Computed values

a-HfO2 (6.7 OH/nm²) with 3.3 HF/nm² adsorbed, 1.20 nm² cell | HSE06//r²SCAN+rVV10 (remark: a rebuilt layer, which a real surface needn't reach; one patch of a glass that a learned potential made) | ΔV_vac relative to the unmodified surface, referenced to the bulk-like potential in the slab interior 0.49 eV
surface reaction CH3CH2C(O)CCHCHC_ads → CH3CH2CO_ads + CCHCHC_ads over Co(0001) | optB88-vdW//rev-vdW-DF2 (remark: the same calculation in rev-vdW-DF2 missed its lab check) | Ea from the adsorbed reactant 0.53 eV
the aqueous reaction SiF3(NHSiH3) + H3PO4 → SiH3(NH2) + SiF3(OP(O)(OH)2), undissociated molecules at 1 mol/L in pure water, no explicit solvent | DLPNO-CCSD(T)/CBS//B3LYP-D4 plus ωB97M-V/SMD solvation (remark: checked against only a few measurements) | free energy of reaction ΔGr (T = 25 °C) -8.1 kJ mol⁻¹
amorphous InGaZnO4 of low density (4.75 g/cm³), O atom (neighbours Ga at 1.86 Å (which has 4 O), Zn at 1.99 Å (4 O), In at 2.34 Å (6 O), In at 2.44 Å (5 O); 2.9 Å from the defect) at an O vacancy holding one H (charge -1; as H on metal; the missing O was bonded to 2 In and 1 Zn; nearest metals Zn at 1.8 Å, In at 2.3 Å, In at 2.3 Å, Ga at 3.2 Å and Ga at 3.7 Å) | LAK on r²SCAN geometries (remark: such values missed their lab check; a learned potential made the glass; metals trap two of the electrons, and in HSE06 such forms are almost never as stable as charge +1) | ¹⁷O quadrupole coupling constant (C_Q) -3.55 MHz | quadrupolar asymmetry 0.43
intermediate complex in the gas-phase protolytic reaction between PtCl2(CO)2 and CH3OH forming Pt(CH3O)Cl(CO)2 and HCl, singlet, whose only reacting bonds are the old H-O and the new Pt-O | PBE0-D3(BJ)//ωB97X-D3(BJ) (remark: not checked against measurements) | 298 K enthalpy referenced to the isolated reactants 68.0 kJ mol⁻¹
m-ZrO2, S-for-O substitution, on the O site with 3 Zr neighbours at a mean 2.09 Å, net spin 0 μB at charge +2 and 1 μB at charge +1 | DD-r²SCAN (remark: it has rearranged away from the named sites; one charge is never the lowest (negative U)) | (2+/1+) level relative to the valence band maximum 2.99 eV | (2+/1+) level's depth below the conduction band minimum 3.02 eV
wurtzite CoO(0001) with 5.7 bridging OH per nm² (a model of cobalt's native oxide), reaction [C4H9S]* + MoCl5 → Cl* + [C4H9S]MoCl4 at a full inhibitor layer of butanethiol (bound by BuSH + OH* → C4H9S* + H2O; 5.7 per nm²), 1.40 nm² cell | r²SCAN+rVV10 (remark: not checked against measurements; a higher saddle may lie on the way; from a constrained structure, not a true saddle; its electronic state is in doubt) | TS energy relative to separated reactants 0.97 eV | activation barrier from the adsorbed state 1.72 eV
amorphous SiO2 with 4.1 OH per nm², reaction O-H* + Ru(PhEt)(Et-chd) → O-Ru(PhEt)(Et-chd·H)* (Ru(PhEt)(Et-chd) = (1-ethyl-1,4-cyclohexadiene)(ethylbenzene)ruthenium) at a full inhibitor layer of (dimethylamino)trimethylsilane (bound by SiMe3(NMe2) + H* → SiC3H9* + C2H7N; 2.8 per nm²), less one molecule per cell,, 1.45 nm² cell | HSE06-D3(BJ)//r²SCAN+rVV10 (remark: not checked against measurements; an unconfirmed saddle; one patch of a glass that a learned potential made; the slab has a lower form) | TS energy relative to separated reactants 0.22 eV | activation barrier from the adsorbed state 1.16 eV | inhibitor-induced shift in transition-state energy (inhibited minus uninhibited surface, each at its best site) 1.03 eV
pseudomorphic V on Ti(0001), 2 monolayers | r²SCAN+rVV10 (remark: the slab's magnetism may be an artefact) | work function Φ 3.73 eV | shortest adlayer–Ti(substrate) interatomic distance, first adlayer 2.63 angstrom | abs(μ_spin) per atom (Hirshfeld, top layer) 2.20 μ_B | top-layer d-band center, εd − EF 0.77 eV
(100) facet of HfF4, reaction Hf* + 4 F* + 4 Hhfac(g) → Hf vacancy + Hf(hfac)4(g) + 4 HF(g) at a top Hf atom (originally bonded to 6 F), 1.52 nm² cell | r²SCAN+rVV10 (remark: this method missed its lab check on which materials etch) | net reaction energy per atom removed 2.92 eV
an isolated pair of neutral O and Os atoms, lowest electronic state found, relative to the separate atoms | scalar-relativistic ωB97M-V (remark: not checked against measurements; lacks spin-orbit coupling, which matters here) | interaction energy at a separation of 0.8 Å 146.0 eV | interaction energy at a separation of 0.9 Å 80.39 eV | interaction energy at a separation of 1 Å 43.14 eV | interaction energy at a separation of 1.1 Å 21.36 eV | interaction energy at a separation of 1.2 Å 8.548 eV | interaction energy at a separation of 1.3 Å 1.251 eV
gas-phase reaction CH3NHCHCH2 → CH2CHNH + CH3 | rev-vdW-DF2//PBE0-D3(BJ) | molar enthalpy of reaction at 298 K 297.7 kJ mol⁻¹
2×1-reconstructed Si(100) slab with both atoms of every dimer singly H-terminated, reacted GaCl3 (inserted into a surface Si-Si bond), coverage 0.85 per nm² | r²SCAN on r²SCAN+rVV10 geometries (remark: other products may be lower) | E_vac(with adsorbate) − E_vac(without adsorbate) 0.98 eV
splitting of adsorbed SiH2CH3 into adsorbed SiHCH3 and one hydrogen adatom on the silicon-terminated (210) face of TiSi (axis lengths b < c < a) | harmonic transition-state theory on RPBE//rev-vdW-DF2 | decadic logarithm of the forward rate coefficient in s⁻¹ at 200 °C 10.8 | decadic logarithm of the forward rate coefficient in s⁻¹ at 300 °C 11.3 | decadic logarithm of the forward rate coefficient in s⁻¹ at 400 °C 11.6 | log10 of the reverse rate constant in s⁻¹ at 300 °C, per site at unit coverages 12.4
cyclo[CH2CH2CH2CH2CH](ads) → cyclo[CH2CH2CH2CHCH](ads) + H(ads) on the Ni-terminated (100) surface of δ-Ni2Si, indexed with b < a < c | r²SCAN+rVV10//rev-vdW-DF2 (remark: the same calculation in rev-vdW-DF2 missed its lab check) | Ea from the adsorbed reactant 0.07 eV
gas-phase reaction Zn(OiPr)2 → ZnH(OiPr) + Me2CO | ωB97M-V//PBE0-D3(BJ) (remark: not checked against measurements) | HTS − H_reactants at 298 K, single step 133.4 kJ mol⁻¹ | ΔG^‡ for one step at 298 K, 1 bar 137 kJ mol⁻¹ | ΔG^‡ for one step at 500 K, 1 bar 138 kJ mol⁻¹ | ΔG^‡ for one step at 700 K, 1 bar 139 kJ mol⁻¹
tantalum–copper interface formed by joining the bcc Ta(110) and fcc Cu(111) surfaces, listed from the bottom up, matched at 10:14 surface cells, strained by up to 1.6%, each crystal's close-packed rows turned from the last one's by 9° | PBEsol + Landauer transport (remark: the same calculation in r2SCAN missed its lab check; an idealized interface) | RA 0.807 fΩ m² | mean probability of electron backscattering into the lower Ta for incidence from that side 63.2 % | mean electron reflection probability for incidence from the upper Cu 41.7 % | G/A (Landauer) 0.6498 ×10¹⁵ S/m²
regular Hf-O bond near the interface of monoclinic HfO2(001) on amorphous SiO2, 0.3 Å into the monoclinic HfO2 from interface 1, total charge 0, reaction: Hf-O + H2O → Hf-OH + H-O | RPBE + transition-state theory with a kT/h prefactor (remark: one path at one site in one model; not checked against measurements) | log10(kf/s⁻¹) with zero-point energy correction at 125 °C -1.8 | log10(kf/s⁻¹) with zero-point energy correction at 400 °C 4.4 | log10(k_reverse [s⁻¹]) at 125 °C, incl. ZPE 5.1 | log10(k_reverse [s⁻¹]) at 400 °C, incl. ZPE 8.6
gas-phase reaction GaH2(OSiMe3) → GaH + SiMe3(OH) | ωB97M(2)//PBE0-D3(BJ) (remark: not checked against measurements) | reaction enthalpy change, ΔH_rxn (298 K) 145.2 kJ mol⁻¹
amorphous Si40C44H60 (SiC:H, [H] = 42 at.%), one HCl molecule, at one cell's lowest site, centred 2.93 Å from the nearest atom of the undisturbed glass, closest contact H to H 1.77 Å | rev-vdW-DF2 on r²SCAN+rVV10 geometries (remark: not checked against measurements; the glass is a bond-switching model; for the intact gas, which may also react with the glass) | solution energy E_sol (gas-phase reference, negative = bound) -0.53 eV
O3 over fluorinated rutile TiO2(110) bearing F at 5.2 nm⁻² in terminal and 5.2 nm⁻² in bridging sites, coverage 0.87 per nm², intact | r²SCAN+rVV10 (remark: not checked against measurements; depends on the slab's thickness; the surface is metastable, as it has a lower form) | adsorption energy, defined as E(adsorbate/surface) − E(surface) − E(free adsorbate) -0.25 eV
(0001) surface of β-Si3N4 covered by 6.0 NH2 and 6.0 NH per nm², reaction N-SiH2Cl* + N2H4 → N-SiH2(NHNH2)* + HCl (co-reactant's ligand exchange; following N-H* + SiH2Cl2 → N-SiH2Cl* + HCl; the grafted Si is bonded to one NH of the surface), 1.50 nm² cell | RPBE//r²SCAN+rVV10 (remark: r2SCAN+rVV10 missed its lab check on barriers; other bonds change too) | reverse barrier from the adsorbed products 0.60 eV | overall activation energy, largest rise from any state to a later one, with desorption included 0.72 eV
process e⁻ + TaO(OH) → TaO + OH⁻ (dissociative attachment, gas phase) | PBE0-D3(BJ)//ωB97X-D3(BJ) (remark: not checked against measurements) | thermodynamic threshold (T = 0 K) 3.47 eV
the gas-phase reaction HCl + Si(NH2)(OSiH3)3 → NH3 + SiCl(OSiH3)3, second reactant: a molecular model of an amino group on oxide; surface modeled: silicon oxynitride | transition-state theory with Eckart tunneling on ωB97M-V//ωB97X-D3(BJ) (remark: not checked against measurements; overstated, as the saddle lies below the reactants) | log10 k_HPL at 100 °C (k in cm³/molecule/s) -15.9 | log10 k_HPL at 200 °C (k in cm³/molecule/s) -15.6 | log10 k_HPL at 300 °C (k in cm³/molecule/s) -15.4 | log10 k_HPL at 400 °C (k in cm³/molecule/s) -15.3